peroxide defect formed by hole self-trapping (charge state +2) in amorphous In-Ga-Zn-O (In:Ga:Zn = 3:2:1), on atoms within a few Å of an O site at the top of the valence band, originally bonded to Zn at 1.90 Å, Ga at 1.90 Å, Zn at 1.97 Å, In at 2.18 Å | HSE06 (remark: a learned potential made the glass; not checked against measurements, and a related check on crystals missed; one site in one model) | (+2/0) level's depth below the conduction band minimum 1.51 eV | (+2/0) level relative to the valence band maximum 0.87 eV
N interstitial embedded within the layer of free-standing monolayer WSi$_{2}$N$_{4}$ | HSE06 (remark: the same atoms are lower as another defect; such values missed their lab check) | (0/−1) level relative to the valence band maximum 1.00 eV | (0/−1) level's depth below the conduction band minimum 1.63 eV | Fermi-level position of the 0/-1 charge-state transition, with the vacuum level as zero -4.48 eV
silicon-doped ZrO$_{2}$, antipolar orthorhombic phase (Pbca), dopant concentration 6.25% of cation sites, in-plane lattice fixed to the polar phase's (111) plane at -3% biaxial strain, most stable orientation of this phase, one Zr$_{30}$Si$_{2}$O$_{64}$ special quasirandom structure | r2SCAN+rVV10 | Si effective coordination number 4.8 | mean Si bond length 1.763 Å | Zr effective coordination number 6.7 | mean Zr bond length 2.127 Å | O effective coordination number 3.1 | mean O bond length 2.082 Å
AlCl3 adsorbed on silicon (100)-(2×1) terminated with one Cl per dimer atom, coverage 0.85 per nm², intact | CCSD(T)-corrected RPA+rSE//r2SCAN+rVV10 (remark: not checked against measurements; counts from the monomer, though the vapour can be largely dimers) | E$_{ad}$ (negative values indicate attraction to the surface) -0.46 eV